Computed values

[r²SCAN] ZnPt2Sc in I-4m2, neutral Sc-on-Pt antisite defect (site 2 of 2), 36-atom simulation cell, with respect to the elemental phases: formation energy E_f = 0.68 eV
[DFT-LDA] K2NaTiOF5 in I4mm, neutral Na-on-K antisite, 30-atom cell, from the pure elements (remark: doubtful: it includes the strain energy of another functional's geometry): formation energy E_f = 0.87 eV
[revTPSS] Al6NbTi in C2/m, neutral vacancy on the Al sublattice (next to 8 Al, 2 Nb and 2 Ti), 24-atom simulation cell, with respect to the elemental phases (remark: doubtful: it includes the strain energy of another functional's geometry): formation energy E_f = 2.70 eV
[r2SCAN+rVV10] Au3Cu7Ga4 in P-1, neutral Ga vacancy (next to 4 Au and 6 Cu), 28-atom cell, from the pure elements (remark: doubtful: it includes the strain energy of another functional's geometry): formation energy E_f = 1.18 eV
[PET-OMAD-S (machine-learned potential)] Ga3PtRu2 in P4/mmm, neutral vacancy on the Ga sublattice (next to 6 Ga, 4 Pt and 4 Ru), 24-atom simulation cell, with respect to the elemental phases: formation energy E_f = 2.40 eV
[GGA-PBEsol] Al2Sc in Cmmm, neutral H interstitial, Al-rich environment, 72 atoms per supercell: formation energy E_f = 0.17 eV
[SevenNet-l3i5 (machine-learned potential)] Al3PO7 in R3m, neutral H interstitial, 33-atom simulation cell, with respect to the elemental phases: formation energy E_f = 1.90 eV
[HSE] Zn2PBr in I-42d, neutral H interstitial, 32-atom simulation cell, with respect to the elemental phases (remark: doubtful: it includes the strain energy of another functional's geometry): formation energy E_f = 2.00 eV